Computed values

## wurtzite-type GaN with indium substituted on 33.3% of the cation sites, (0001) epitaxial film, biaxial strain of +2%, alloy modelled by one Ga₃₂In₁₆N₄₈ SQS, spatially uniform P reversal passing through hexagonal BN-like layers
r2SCAN+rVV10 results
remark: this method missed its lab check; real films switch at far lower fields
homogeneous-switching coercive field from the path's steepest slope, forward: 33.5 MV/cm
intrinsic coercive field for backward switching, from the steepest slope of the energy path: 33.9 MV/cm

## orthorhombic Pca2_1 Hf₀.₅Zr₀.₅O₂ with La and Al on 3.12% and 3.12% of the cation sites and compensating V_O on 1.56% of the O sites, zero pressure, single Hf₁₅Zr₁₅LaAlO₆₃ SQS realization, uniform (no nucleation or domain walls) switching via Pbcm with through-plane O displacement past the cations
r2SCAN+rVV10 results
remark: this method missed its lab check; real films switch at far lower fields
homogeneous-switching coercive field from the path's steepest slope, forward: 17.3 MV/cm
intrinsic coercive field for backward switching, from the steepest slope of the energy path: 14.6 MV/cm

## wurtzite-type GaN with lutetium substituted on 8.33% of the cation sites, zero external stress, single Ga₄₄Lu₄N₄₈ SQS cell, concerted ferroelectric switching via layered hexagonal geometry
r2SCAN+rVV10 results
remark: this method missed its lab check; real films switch at far lower fields
homogeneous-switching coercive field from the path's steepest slope, forward: 36.0 MV/cm
intrinsic coercive field for backward switching, from the steepest slope of the energy path: 36.0 MV/cm

## polar orthorhombic Hf₀.₅Zr₀.₅O₂ (space group 29) with cation-site Al at 6.25% and compensating O vacancies on 1.56% of the O sublattice, film orientation (001), biaxial strain -2%, one Hf₁₅Zr₁₅Al₂O₆₃ SQS, switching path: uniform, via Pbcm, oxygen through the cation planes
r2SCAN results
remark: the same calculation in r2SCAN+rVV10 missed its lab check; real films switch at far lower fields
homogeneous-switching coercive field from the path's steepest slope, forward: 17.0 MV/cm
intrinsic coercive field for backward switching, from the steepest slope of the energy path: 13.5 MV/cm

## wurtzite-type Al₀.₆₇Sc₀.₃₃N with yttrium substituted on 4.17% of the cation sites, zero external stress, single Al₃₀Sc₁₆Y₂N₄₈ SQS cell, concerted ferroelectric switching via layered hexagonal geometry
r2SCAN results
remark: the same calculation in r2SCAN+rVV10 missed its lab check; real films switch at far lower fields
homogeneous-switching coercive field from the path's steepest slope, forward: 13.4 MV/cm
intrinsic coercive field for backward switching, from the steepest slope of the energy path: 14.1 MV/cm

## polar orthorhombic Hf₀.₅Zr₀.₅O₂ (space group 29) with cation-site Mg at 3.12% and compensating O vacancies on 1.56% of the O sublattice, biaxially strained (-3%) (111) film, single Zr₁₆Hf₁₅MgO₆₃ SQS, coherent polarization reversal through the tetragonal structure
r2SCAN+rVV10 results
remark: this method missed its lab check; the tetragonal structure is no minimum here, so the path may pass by others; real films switch at far lower fields
homogeneous-switching coercive field from the path's steepest slope, forward: 8.9 MV/cm
intrinsic coercive field for backward switching, from the steepest slope of the energy path: 7.0 MV/cm

## Hf₀.₅Zr₀.₅O₂:(Sc,Ta) in the polar Pca2₁ phase, on 6.25% and 6.25% of cation sites respectively, fully relaxed at zero stress, one Hf₁₄Zr₁₄Sc₂Ta₂O₆₄ special quasirandom structure, uniform switching path that exchanges the polar and spacer layers
r2SCAN results
remark: the same calculation in r2SCAN+rVV10 missed its lab check; another path to the same state is lower; real films switch at far lower fields
homogeneous-switching coercive field from the path's steepest slope, forward: 14.2 MV/cm
intrinsic coercive field for backward switching, from the steepest slope of the energy path: 12.1 MV/cm

## polar o-Hf₀.₅Zr₀.₅O₂ with 6.25% of the cations replaced by Ge, biaxially strained (-2%) (001) film, single Hf₁₅Zr₁₅Ge₂O₆₄ SQS, coherent polarization reversal through the tetragonal structure
r2SCAN+rVV10 results
remark: this method missed its lab check; real films switch at far lower fields
homogeneous-switching coercive field from the path's steepest slope, forward: 10.4 MV/cm
intrinsic coercive field for backward switching, from the steepest slope of the energy path: 11.4 MV/cm

## polar orthorhombic (Pca21) Hf0.5Zr0.5O2 with Ti on 12.5% of the cation sites, stress-free, one quasi-random Hf14Zr14Ti4O64 cell, uniform polarization reversal with oxygen crossing the cation planes, through Pbcm
r2SCAN results
remark: the same calculation in r2SCAN+rVV10 missed its lab check; real films switch at far lower fields
homogeneous-switching coercive field from the path's steepest slope, forward: 13.9 MV/cm
intrinsic coercive field for backward switching, from the steepest slope of the energy path: 14.0 MV/cm

## orthorhombic Pca2_1 HfO₂ with La and Ce on 6.25% and 3.12% of the cation sites and compensating V_O on 1.56% of the O sites, zero pressure, single Hf₂₉La₂CeO₆₃ SQS realization, uniform (no nucleation or domain walls) switching via Pbcm with through-plane O displacement past the cations
PBEsol results
remark: the same calculation in r2SCAN+rVV10 missed its lab check; real films switch at far lower fields
homogeneous-switching coercive field from the path's steepest slope, forward: 17.4 MV/cm
intrinsic coercive field for backward switching, from the steepest slope of the energy path: 17.5 MV/cm

## polar orthorhombic (Pca21) ZrO2, (001) film at -3% biaxial strain, uniform polarization reversal through the tetragonal structure
LDA results
remark: the same calculation in r2SCAN+rVV10 missed its lab check; real films switch at far lower fields
homogeneous-switching coercive field from the path's steepest slope, forward: 12.1 MV/cm
intrinsic coercive field for backward switching, from the steepest slope of the energy path: 12.1 MV/cm

## polar orthorhombic (Pca21) ZrO2 with La on 3.12% of the cation sites, Al on 3.12% of the cation sites and compensating vacancies on 1.56% of the O sites, stress-free, one quasi-random Zr30LaAlO63 cell, uniform polarization reversal with oxygen crossing the cation planes, through Pbcm
PBEsol results
remark: the same calculation in r2SCAN+rVV10 missed its lab check; real films switch at far lower fields
homogeneous-switching coercive field from the path's steepest slope, forward: 15.7 MV/cm
intrinsic coercive field for backward switching, from the steepest slope of the energy path: 13.2 MV/cm